{"compound": "TlSnVF6", "space_group": "P1", "method": "r²SCAN+U", "magnetization M [μB/atom]": 0.22}
{"compound": "VCr2Tl3Se6", "space_group": "C2/m, monoclinic", "method": "r2SCAN", "magnetization M [μB/atom]": 0.68}
{"compound": "Co2SrN2", "space_group": "Ibam, orthorhombic", "method": "r2SCAN", "magnetization M [μB/atom]": 0.00}
{"compound": "U3AcCs2O12", "space_group": "R-3m, rhombohedral", "method": "r2SCAN", "magnetization M [μB/atom]": 0.06}
{"compound": "Cs3GdP2S8", "space_group": "P21", "method": "r²SCAN+rVV10", "magnetization M [μB/atom]": 0.50}
{"compound": "Ir2NiV", "space_group": "R-3m, rhombohedral", "method": "r2SCAN", "magnetization M [μB/atom]": 0.06}
{"compound": "Sr2ScP2", "space_group": "Ibam", "method": "r²SCAN+rVV10", "magnetization M [μB/atom]": 0.00}
{"compound": "Mn4CoRu", "space_group": "Cmmm", "method": "r2SCAN", "magnetization M [μB/atom]": 0.14}
{"compound": "Zr6Co2Ir", "space_group": "Immm", "method": "r2SCAN", "magnetization M [μB/atom]": 0.00}
{"compound": "MnH2S2", "space_group": "C2/m, monoclinic", "method": "r²SCAN+rVV10", "magnetization M [μB/atom]": 0.00}
{"compound": "V2MnTl2Te6", "space_group": "C2/m, monoclinic", "method": "r²SCAN+rVV10", "magnetization M [μB/atom]": 0.65}
{"compound": "TiCr3K3O8", "space_group": "R-3m, rhombohedral", "method": "r²SCAN+U", "magnetization M [μB/atom]": 0.00}
{"compound": "ZnNi4U", "space_group": "F-43m, cubic", "method": "r2SCAN", "magnetization M [μB/atom]": 0.00}
{"compound": "Co3VTi4", "space_group": "Pmmm, orthorhombic", "method": "r2SCAN", "magnetization M [μB/atom]": 0.00}
{"compound": "Ga8Co2Mn", "space_group": "Cmmm, orthorhombic", "method": "r2SCAN", "magnetization M [μB/atom]": 0.00}
{"compound": "RhFe2Si", "space_group": "P4mm, tetragonal", "method": "r2SCAN", "magnetization M [μB/atom]": 1.28}